Simulation summary

[DFT (PBEsol)] Sr₂Mg₂SiGe (space group No. 46): formation enthalpy = -0.5 eV per atom
[r2SCAN meta-GGA] CoPtRh₃Al₃ (space group No. 99) (remark: doubtful): density of states N(E) averaged over approximately EF ± 0.2 eV = 0.627 states/eV per atom
[r2SCAN meta-GGA] Hf₂FeN (space group No. 166): average volume per atom = 14 A^3/atom
[r2SCAN meta-GGA] ZrTiAg8 (space group C2/m): bulk elastic modulus = 110 GPa
[OFR2] HfTi₇B₄N₄ (space group No. 8): density of states N(E) averaged over approximately EF ± 0.4 eV = 0.389 states/eV per atom
[r2SCAN meta-GGA] MnSeO₄ (space group No. 63), under biaxial strain of -2.25% in the (001) plane: net magnetization = 0.8 μB/atom
[r2SCAN meta-GGA] NaCuIn₂Se₄ (space group No. 40): optical reflectivity at a wavelength of 589 nm = 22.21 %, refractive index at 589 nm = 2.697, refractive index at 193 nm = 2.152, optical extinction coefficient at a wavelength of 193 nm = 1.673
[TPSS] NiAu (space group No. 221), with the lattice vectors of PdAu (remark: doubtful): net magnetization = 0.2 μB/atom
[M05] Au2CdSiSe4 (space group I-42m): calculated VBM–CBM gap = 1.5 eV
[HSE06+D3(BJ)] SnPt₂S₂Se₄ (space group No. 156): density of states N(E) averaged over approximately EF ± 0.2 eV = 0.050 states/eV per atom
[HSE06 hybrid DFT] CsAgPtF6 (space group P312) (remark: doubtful: it includes the strain energy of another functional's geometry): formation enthalpy = -1.8 eV per atom
[BLYP] Pb₃HgS₄ (space group No. 123): formation enthalpy = -0.5 eV per atom